* one Ir atom filling a monovacancy 3.7 Å beneath the Rh(100) surface: rev-vdW-DF2 Ir height above the topmost atoms of the clean surface -3.73 Å, shift of Ir from its lattice site 0.00 Å, minimum Ir–Rh interatomic distance 2.69 Å, net Bader charge of Ir -0.12 e, Δr_max (host atoms) 0.01 Å